Simulation summary

low-density amorphous InGaZnO4 (4.75 g/cm³), O atom (neighbours Ga at 1.84 Å (which has 3 O), Ga at 1.87 Å (4 O), In at 2.34 Å (5 O); 2.59 Å from the defect) at an O vacancy holding two H (charge 0; as two H on metals; the missing O was bonded to 2 In, 1 Ga and 1 Zn; nearest metals In at 2.0 Å, Ga at 2.3 Å, In at 2.5 Å, Zn at 2.5 Å and Zn at 3.4 Å) by r2SCAN (remark: not checked against measurements; a learned potential made the glass; with the core hole its sign may differ) => ΔEB(O 1s, initial state) with respect to the pristine-film O average -0.04 eV, O 1s BE shift (initial state only, same atom, defective minus pristine) -0.54 eV